PBEsol+DMFT predicts that orthorhombic RuC4O4 (ruthenium tetracarbonyl) (#72) has a highest long-lived on-site d-electron moment in the paramagnetic (PM) phase of 0.000 Bohr magnetons and a maximum instantaneous local moment of a d shell of 1.407 Bohr magnetons.

SG4 gives orthorhombic CsRb2AuF4 (#44) a CBM effective mass of 0.80 mₑ.

BEEF-vdW gives orthorhombic Nb5Pb (#65) a density of states within about 0.2 eV of the Fermi energy of 0.872 states/eV per atom.

DFT-LDA gives ZrNbO4F (P2221) (remark: doubtful: it includes the strain energy of another functional's geometry) a heat of formation of -3.45 eV/atom.

DFT (PBEsol) gives calcium ferrite-type strontium indate (-1.6% biaxial strain in the (001) plane) a lowest q = 0 optical phonon frequency ν_opt (minus sign if imaginary) of 72.41 cm⁻¹, a one-third of the trace of the high-frequency dielectric tensor of 4.636 and a direction-averaged n(0) of 2.153.

r2SCAN50 gives rhombohedral LiAuF2 (#166) a volume of 12.0 Å³/atom.

RS-DDH predicts that ilmenite-type zinc metagermanate (+1.5% biaxial strain in the (11-20) plane) has a calculated lowest direct bandgap of 5.082 eV.

rVV10 predicts that orthorhombic N (nitrogen) (#20) (remark: doubtful: two programs disagree under rVV10) has a volume of 20.0 Å³/atom.

BEEF-vdW predicts that Gd2BiO2 (I4/mmm) has a volume of 21.6 Å³/atom.

PET-MAD-S 1.6 (machine-learned potential) predicts that orthorhombic ordered Sc0.5In0.5N (#31) has a lowest q = 0 optical phonon frequency ν_opt (minus sign if imaginary) of 98.62 cm⁻¹.

HSE06 hybrid DFT predicts that tetragonal MgTiZr2C (#123) has a calculated VBM–CBM gap of 0.00 eV.

SevenNet-0 (machine-learned potential) gives CdIn4P4Se (R3m) a lowest q = 0 optical phonon frequency ν_opt (minus sign if imaginary) of 30.67 cm⁻¹.

HSE06 hybrid DFT predicts that hexagonal Hf2S (dihafnium sulfide) (#194) (+2.4% biaxial strain in the (10-10) plane) has a lowest q = 0 optical phonon frequency ν_opt (minus sign if imaginary) of 72.97 cm⁻¹.

SevenNet-0 (machine-learned potential) gives RbNa2P (R-3m) (remark: doubtful: it relaxed to a cell whose proportions differ from the given one's by over 8%) a heat of formation of -0.22 eV/atom.

DFT (PBEsol) predicts that hexagonal SrPtP (#187) has a lowest q = 0 optical phonon frequency ν_opt (minus sign if imaginary) of 106.6 cm⁻¹.

PBEsol+D3(BJ) gives orthorhombic CdSnAsBi (#24) (remark: doubtful: it includes the strain energy of another functional's geometry) a heat of formation of 0.12 eV/atom.

DFT (PBEsol) gives orthorhombic ordered Si0.5Ge0.125Sn0.375 (#35) a heat of formation of 0.13 eV/atom.

DFT (PBEsol) gives VWCN (P3m1) a heat of formation of -0.69 eV/atom.

PET-OMat-S (machine-learned potential) gives ScRhNiZn (F-43m) a volume of 14.5 Å³/atom.

MACE-MPA-0 (machine-learned potential) gives Mg4HgSTe4 (R3m) a volume of 32.7 Å³/atom.

DD-r2SCANH+SOC gives trigonal Be2CdZnO4 (#156) a calculated VBM–CBM gap of 2.68 eV.

CAM-B3LYP gives tetragonal Ca4ScGa5O13 (#82) (remark: doubtful: it includes the strain energy of another functional's geometry) an excess enthalpy over a mechanical mixture of I-43m Ca4Sc6O13 and I-43m Ca4Ga6O13 of 3.996 meV per atom.

DFT (PBEsol) predicts that orthorhombic MgSn2BiAs (#36) has a mass per unit volume of 6.926 g/cc, an average nearest-neighbor distance ⟨d_NN⟩ of 2.882 Å, a unit-cell edge length a of 4.537 Å, a lattice constant b of 17.40 Å, a cell parameter along the c axis of 6.627 Å and a mean As–neighbor distance (6 nearest neighbors) of 2.932 Å.

BEEF-vdW predicts that hexagonal TiCoGe (#189) (remark: doubtful) has a volume of 13.8 Å³/atom.